First-principles data

* CF2CO on Ru(0001): detailed balance with unit sticking on optB88-vdW//rev-vdW-DF2 (remark: the same calculation in rev-vdW-DF2 missed its lab check on binding energies) log10 of the desorption rate constant in s⁻¹ (200 °C) -15.4, log10 of the desorption rate constant in s⁻¹ (300 °C) -9.5, log10 of the desorption rate constant in s⁻¹ (400 °C) -5.4
* clean c-TaN(100) substrate, distorted, after AlCl3 adsorption, coverage 0.65 × 10¹⁴ cm⁻², molecular state: r2SCAN+rVV10 (remark: this method missed its lab check; the thin slab distorts; counts from the monomer, though the vapour can be largely dimers; the surface is metastable, as it has a lower form) adsorption energy (negative if bound) -3.39 eV
* gas-phase reaction [Cd(NMe2)2]2 → 2 Cd(NMe2)2: ωB97M-V//PBE0-D3(BJ) (remark: not checked against measurements) dissociation enthalpy at 298 K 136.6 kJ/mol, Gibbs energy of reaction at 298 K and 1 bar 80 kJ/mol, Gibbs energy of reaction at 500 K and 1 bar 39 kJ/mol, Gibbs energy of reaction at 700 K and 1 bar 0.0 kJ/mol
* Ge⁺ + SH⁻ ion-pair channel in electron collisions with gas-phase Ge(SH): PBE0-D3(BJ)//ωB97X-D3(BJ) (remark: not checked against measurements) thermochemical threshold energy at 0 K 9.02 eV